Simulation summary

compound; system; theory; remark; result
diamond (C); Ge_C–O_C pair, charge state -2, Cs symmetry; r2SCAN; -; "bond length r(O–C) in the defect centre 1.256 angstrom; total spin magnetic moment 0 μB"
F-terminated monoclinic HfO2(001) (7.6 bridging F/nm²); "O atom (in C2H5O; bonded to C, and to Hf of the surface) of reacted Si(OEt)4 (split into C6H15O3Si (on Hf and O) and C2H5O (on Hf)), adsorbed at a surface density of 0.95 × 10¹⁴ per cm²"; r²SCAN+rVV10; "one of several forms of this termination; the surface is metastable, as it has a lower form; other products may be lower"; "d_O-C 1.41 angstrom; adsorbate–surface O–Hf bond length 1.93 angstrom; vertical position with respect to the top non-H surface atom prior to adsorption 0.9 angstrom"